Crystal	Method	Specific interface energy γi [J/m2]
Ta5As4 on Si(110)	r2SCAN	1.28
Sb on a ZnO (10-10) substrate	r2SCAN	1.10
Mg2Au on a Si (111) substrate	r2SCAN	0.78
AuCu3 on a Ge (001) substrate	r2SCAN	0.91